First-principles data

| compound | system | functional | remark | log10 of the reaction probability per collision from the gas (300 °C, if the layer doesn't block it) |
|---|---|---|---|---|
| the reaction Ru(EtCp)2* → Ru(EtCp)* + (EtCp)* on Ru(10-15) precovered with 5.9 NH per nm² | 1.69 nm² cell | harmonic transition-state theory on rev-vdW-DF2 | this method missed its lab check on clean surfaces' barriers; the barrier may be too high, as the path starts above the reactants' lowest state; the layer rearranges into a higher form than its reference, and a lower one may exist; the search may have missed a lower arrangement of the layer; may be too fast, as any rise to the separated fragments isn't counted | 0.0 |